According to HSE06, HgCuAgGeS4 [I-4, #82] has a calculated minimum direct energy gap of 1.04 eV.

At the r2SCAN+rVV10 level, Al2GeTe [P-3m1, #164] shows a net magnetization of 0.00 Bohr magnetons per atom.

According to RPA, on RPBE's structures, the (31-1) surface of Ti2Mo2C3 [C2/m] has an E_ads^RPA(CO) of -1.55 eV.

According to HSE06 with spin-orbit coupling, A15 Nb3Te has a spin–orbit lowering of the HSE06 gap Eg of 0.00 eV.

According to r2SCAN+rVV10, Sc2CoAgSn2 [P21/m] has a mass density of 6.97 g/cm3, a formation energy with respect to competing phases of 31 meV/atom, an atomization energy per atom of 4.40 eV atom⁻¹ and a DOS at the Fermi level of 0.41 per eV per atom.

According to the study of doping limits (r2SCAN, against HSE06's band edges), velikite (SnHgCu2S4) has a depth of the n-type pinning level below the bottom of the conduction band of 0.033 eV and an E_pin(p-type) − E_VBM of 0.21 eV.

According to r²SCAN, Hf4C3As [P63/mmc, #194] has a calculated electronic band gap of 0.00 eV.

According to r²SCAN, hcp platinum (without spin polarization) has a formation energy of 0.06 eV atom⁻¹.

At the r²SCAN level, an In3GeO6(01-12) slab [R-3, #148] shows a surface formation energy of 0.69 J m-2.

According to r²SCAN, Ta3GeC2 [P63/mmc] has an incompressibility of 251 GPa.

At the the study of adsorption in HSE06 (starting from r2SCAN's structures) level, the (001) surface of N-Nb2O5 [C2/m] shows a ΔE_ads(CO) at the HSE06 level of -0.21 eV.

At the r2SCAN+rVV10 level, Y2CS [R-3m, #166] shows an average volume per atom of 18.9 Å³/atom.

According to r²SCAN, a fct PtCo(201) slab has an electron work function of 4.79 eV.

At the r2SCAN+rVV10 level, Bi4Cs2Se7 [P21/m, #11] shows a shear modulus of 17 GPa and a tensile modulus of 44 GPa.

At the r2SCAN+U level, FeMgP4O12 [C2/c, #15] shows a net magnetization of 0.00 Bohr magnetons per atom.

According to HSE06, AgAs2 [P21/c] has a calculated electronic band gap of 0.95 eV.